Formula & System & Theory & Remark & e²Qq/h of ¹¹⁵In [MHz] & Asymmetry parameter η & net spin within the atom's Voronoi cell [electrons] & s-orbital spin population in the atom's PAW sphere [electrons] & p contribution to the site's PAW-sphere spin magnetisation [electrons] & d-orbital spin population in the atom's PAW sphere [electrons] \\
\hline
bixbyite In$_2$O$_3$ & defect pair of Zn replacing In and Si replacing In, charge +1, spin 1/2, on the In site with 6 O at a mean 2.19 Å and the In site with 6 O at a mean 2.19 Å, about C1 symmetry, nucleus: In with 6 O at 2.12 to 2.33 Å, 2.12 Å from the atom with the most spin & HSE06 & a lower, rearranged state exists & -85.3 & 0.84 & -0.010 & -0.006 & -0.007 & -0.001 \\